Q: What does vdW-DF3-opt2 give for a beryllium substitutional on aluminum (site 1 of 3) in hexagonal MoAl5 [P6_322, hexagonal] (1 in 40)?
A: The D(E) averaged from about 0.4 eV below to about 0.4 eV above E_F is 0.204 states/eV per atom.

Q: What does DFT (PBEsol) give for MgAg14Al [Amm2] (remark: doubtful)?
A: The D(E) averaged from about 0.4 eV below to about 0.4 eV above E_F is 0.307 states/eV per atom.

Task: estimate the r²SCAN+SOC result for a neutral C interstitial in TiTaCu [P4/nmm] (24-atom cell).
Answer: D(E) averaged from about 0.4 eV below to about 0.4 eV above E_F 0.805 states/eV per atom

Q: What does HSEsol give for tetragonal TiCoPdGa [I-4m2, tetragonal] (remark: doubtful: the average over energy may be far from the value at the Fermi level itself, and can even change the other way)?
A: The D(E) averaged from about 0.4 eV below to about 0.4 eV above E_F is 0.207 states/eV per atom.